Computed values

hybrid DFT (HSE06) gives MoHfSi2C4 (space group P3m1) (remark: doubtful: the cell is unstable against strain in DFT) a C11 of 323.4 GPa, a C12 of 166.8 GPa, a C13 of 115.2 GPa, a C33 of 427.5 GPa and a C44 of -110.8 GPa.